Within rVV10, KPb₂C₂O₆F (P6₃/mmc) is found to have an orientationally averaged effective hole mass (harmonic average) of 3.107 m_e.
CuZnCdInS₄ (I4̄) was studied in vdW-DF3-opt1, where its orientationally averaged effective hole mass (harmonic average) equals 0.295 m_e and its mixing energy relative to CuCd₂InS₄ and CuZn₂InS₄ in the I4̄2m structure equals -0.209 meV/atom.
A nanosheet of WMoSe₂Te₂ (Cm) (2L) was studied in optB88-vdW, where its orientationally averaged effective hole mass (harmonic average) equals 0.556 m_e.
Within rVV10, a nanosheet of germanium(II) iodide (P6₃mc) (4L) is found to have an orientationally averaged effective hole mass (harmonic average) of 1.937 m_e.
NaSbSe₂ (C2/m) was studied in LAK (remark: doubtful), where its orientationally averaged effective hole mass (harmonic average) equals 0.690 m_e.
A nanosheet of Pt₂SSe₂Te (P2₁) (2L) was studied in rev-vdW-DF2, where its orientationally averaged effective hole mass (harmonic average) equals 0.974 m_e.
Sn₂PtSe₆ (P3̄1m) was studied in rev-vdW-DF2, where its orientationally averaged effective hole mass (harmonic average) equals 0.202 m_e, its isotropic shear modulus μ (Hill approximation) equals 18.10 GPa, its Young's modulus (Voigt–Reuss–Hill average) equals 45.71 GPa, its stiffness matrix element C11 equals 111.3 GPa, its stiffness matrix element C12 equals 27.99 GPa and its stiffness matrix element C13 equals 16.96 GPa.
Ba6TiO8 (Fm-3m) was studied in r2SCAN (remark: doubtful: two programs disagree under PBEsol), where its orientationally averaged effective hole mass (harmonic average) equals 1.071 m_e.
MgCdZnSeS2 (C2) was studied in PBEsol, where its orientationally averaged effective hole mass (harmonic average) equals 0.411 m_e, its isotropic shear modulus μ (Hill approximation) equals 20.19 GPa, its Young's modulus (Voigt–Reuss–Hill average) equals 54.59 GPa, its highest Γ-point phonon frequency of the simulation cell equals 355.8 cm-1, its mixing energy relative to MgCdZnS₃ and MgCdZnSe₃ in the Imm2 structure equals 0.856 meV/atom and its VRH Poisson's ratio equals 0.352.
Within TASK, LuGaO₃ (R3̄c) is found to have an orientationally averaged effective hole mass (harmonic average) of 1.578 m_e.
Ag₂AlGaSSe₃ (P1) was studied in BEEF-vdW, where its orientationally averaged effective hole mass (harmonic average) equals 0.392 m_e and its median optical transition energy equals 5.045 eV.
Cs2NaLaBr4Cl2 (I4/mmm) was studied in PBEsol (remark: doubtful), where its orientationally averaged effective hole mass (harmonic average) equals 1.464 m_e.
Within r2SCAN+rVV10, TlCdCrCl6 (P312) is found to have an orientationally averaged effective hole mass (harmonic average) of 5.049 m_e and a largest atomic spin magnetic moment of 2.821 μ_B.
Within SCAN, AlGa₃PAs₂Sb (P1) is found to have an orientationally averaged effective hole mass (harmonic average) of 0.147 m_e.
Within r2SCAN, GaAl3As2Sb2 (Cm) is found to have an orientationally averaged effective hole mass (harmonic average) of 0.189 m_e, an isotropic shear modulus μ (Hill approximation) of 38.29 GPa, a Young's modulus (Voigt–Reuss–Hill average) of 95.60 GPa, a VRH Poisson's ratio of 0.248, a H_V (empirical estimate) of 5.781 GPa and a longitudinal wave speed c_L in a polycrystal of 5.128 km/s.
A nanosheet of gamma-H₄NBr (P4/nmm) (1L nanosheet) was studied in LDA, where its orientationally averaged effective hole mass (harmonic average) equals 4.342 m_e.